Ru7C [P-6m2], no spin by r²SCAN -> density ρ 11.86 g/cc, cohesive energy 6.31 eV per atom, density of states at the Fermi level 0.808 per eV per atom